First-principles data

1. bare RuAl(110), ordered monolayer of the phosphonic acid C11H25O3P (R-PO(OH)2 → RPO3H* + ½ H2, R = undecyl), 3.99 molecules per nm², 1 per cell: BEEF-vdW on rev-vdW-DF2 geometries (remark: this kind of calculation missed its lab check; r2SCAN+rVV10's magnetism here may be an artefact; such changes were mostly too negative) work function shift relative to the uncoated surface -0.97 eV
2. bare Al(111), ordered monolayer of the thiol C2H6S (R-SH → RS* + ½ H2, R = ethyl), 3.63 molecules per nm², 1 per cell: r2SCAN+rVV10 on rev-vdW-DF2 geometries (remark: this kind of calculation missed its lab check; such changes were mostly too negative; a thicker slab binds a little more weakly) work function shift relative to the uncoated surface -0.95 eV